First-principles data

At the r2SCAN0, of the electrons alone, at long wavelengths level, grossular (Ca₃Al₂Si₃O₁₂) shows a birefringence Δn of 0.000 and a refractive index of 1.698. In experiments on it, the refractive index is 1.736 (grossularite garnet, at 589 nm).
At the r2SCAN, of the electrons alone, at long wavelengths level, Bi₂₄V₂O₄₁ [P222, orthorhombic] shows a birefringence Δn of 0.050 and a refractive index of 2.367.
At the PBE0, of the electrons alone, at long wavelengths level, Na2ZrF6 [P21/c] shows a birefringence Δn of 0.014 and a refractive index of 1.410.
According to HSE06, of the electrons alone, at long wavelengths, pyrochlore Cd₂Ta₂O₇ has a birefringence Δn of 0.000 and a refractive index of 2.171.
At the r2SCANh, of the electrons alone, at long wavelengths level, NaAl5Ti2O12 [Pbam] shows a birefringence Δn of 0.170 and a refractive index of 1.861.
According to HSE06, of the electrons alone, at long wavelengths, monoclinic Y₂MoO₆ has a birefringence Δn of 0.068 and a refractive index of 2.014.